TaMoRhCu<sub>5</sub> [Amm2], 1 + 1 superlattice by r²SCAN => mean distance from Ta to its 12 nearest neighbours 2.674 Å